Simulation summary

Within HSE06, Zn substituting for Mn in tetragonal manganese mononitride (sublattice concentration 1/16) is found to have a density of states within about 0.4 eV of the Fermi level of 0.194 states/eV per atom, a spin polarisation near the Fermi level of 9.32 %, a net spin moment of the cell of 4.758 μB and a largest spin moment on one atom of 3.740 μB.